According to r²SCAN, cubic Mg-Ni-Cu compound Mg2NiCu (space group Fm-3m, #225) has an energy of formation of -0.1 eV per atom.
According to WC, cubic Hf3VN (hafnium vanadium nitride) (space group Pm-3m, #221) has a density of states within about 0.2 eV of the Fermi level of 0.789 states/eV per atom.
According to MS-B86bl, cubic tetranickel nitride (Ni4N) (space group Pm-3m, #221) (remark: doubtful: the cells may be in different spin or electronic states, so their differences needn't come from the stated change) has a net moment of 0.3 μB per atom.
According to r2SCAN+D3(BJ)-ATM, hexagonal zinc monosulfide (ZnS) (space group P63mc, #186) (+1% uniaxial strain along [1-100], other dimensions held) has a calculated band gap of 2.7 eV. When unstrained ZnS (phase not stated) is measured, the band gap is 3.6 eV (bulk).
According to GGA-PBEsol, cubic Cu3AsTe4 (space group P-43m, #215) (at 0.5 GPa) (remark: without LO-TO splitting) has a top optical phonon of 200 cm⁻¹.
According to GGA-PBEsol, monoclinic ordered Hf0.25Zr0.75Ga (space group Cm, #8) has a volume of 19 Å³ per atom.
According to HSE, trigonal CaLaPd2Sb2 (calcium lanthanum palladium antimonide) (space group P-3m1, #164) (on the lattice of BaLaPd2Sb2) has a calculated band gap of 0.0 eV.
At the DFT-LDA level, tetragonal Ti-Rh-Li compound TiRh2Li (space group P4/mmm, #123) shows a density of states within about 0.2 eV of the Fermi level of 0.399 states/eV per atom and a mean Fermi velocity of 5.771 10⁵ m/s.
At the PET-OMat-S (machine-learned potential) level, tetragonal Rh-Zn-In compound Rh2ZnIn (space group P4/mmm, #123) shows a lowest optical phonon at the zone centre (negative if imaginary) of 123.1 cm⁻¹.
At the r²SCAN level, triclinic Sr2In2Al2Te5Se3 (space group P1, #1) shows a hole mass (harmonic mean over directions) of 0.699 m_e, a highest zone-centre vibration of the computed cell of 355.9 cm⁻¹ and an energy of mixing from SrInAlTe4 and SrInAlSe4 in the P4/nbm structure of 16.67 meV/atom.
According to GGA-PBEsol, tetragonal MgCd2STe2 (space group I-4m2, #119) (remark: doubtful) has a static permittivity of 10.
At the HSE level, CuAl5 (space group P-62m) shows a volume of 16 Å³ per atom.
At the mBJ level, hexagonal strontium zinc oxysulfide (SrZnOS) (space group P63mc, #186) shows a hole mass (harmonic mean over directions) of 1.341 m_e.
According to r2SCAN+D3(BJ), trigonal MoVS2Se2 (space group P3m1, #156) (at 4 GPa) has a density of states within about 0.2 eV of the Fermi level of 0.168 states/eV per atom, a spin polarisation near the Fermi level of -60.14 % and a largest spin moment on one atom of 0.918 μB.
According to GGA-PBEsol, trigonal Cd2ZnS2Te (space group P3m1, #156) has a lowest optical phonon at the zone centre (negative if imaginary) of 30.34 cm⁻¹, a mean lattice thermal conductivity at 300 K of 2.725 W/(m K), a lattice thermal conductivity across the c axis at 300 K of 2.808 W/(m K), a lattice thermal conductivity along the c axis at 300 K of 2.559 W/(m K) and a mean lattice thermal conductivity at 300 K with a single isotope of each element of 2.765 W/(m K).
According to DD-r2SCANH, orthorhombic KScTi2O6 (potassium scandium titanium oxide) (space group Imm2, #44) has a calculated band gap of 4.2 eV.
At the GGA-PBEsol level, orthorhombic cobalt monoboride (CoB) (space group Pnma, #62) (+3% shear strain between [001] and [010]) shows a density of states within about 0.2 eV of the Fermi level of 0.200 states/eV per atom, an energy relative to the unstrained cell of 4.682 meV/atom and a shear stress of 6.609 GPa.
At the r²SCAN level, monoclinic SrY2F8 (strontium yttrium fluoride) (space group C2/m, #12) shows a mean electron mass of 1.02 electron masses.
At the r²SCAN level, rhombohedral Sr-Ir-Ga compound Sr2IrGa (space group R3m, #160) shows a resistivity at 300 K of 27 μΩ cm.
According to MS-PBEl, rhombohedral VFeF6 (vanadium iron fluoride) (space group R-3, #148) has a density of states within about 0.2 eV of the Fermi level of 0.635 states/eV per atom, a spin polarisation near the Fermi level of -100 % and a largest spin moment on one atom of 4.075 μB.
At the HSE level, Ba2SrCaS4 (space group Cmmm) shows an energy of mixing from Sr3CaS4 and Ba3CaS4 in the Cmmm structure of 35.20 meV/atom.
At the GGA-PBEsol level, monoclinic HgZnSeS (space group Cc, #9) shows a calculated band gap of 0.2 eV.
At the r²SCAN level, WHfVO6 (space group P312) (remark: not the ground state) shows a volume of 11 Å³ per atom.
At the HSE level, orthorhombic Hf2ZrTiO8 (hafnium zirconium titanium oxide) (space group Imm2, #44) shows a lattice constant a of 6.752 Å, a lattice constant b of 6.767 Å, a lattice constant c of 6.326 Å, a density of 7.171 g/cm³ and a mean distance to the nearest neighbour of 2.011 Å.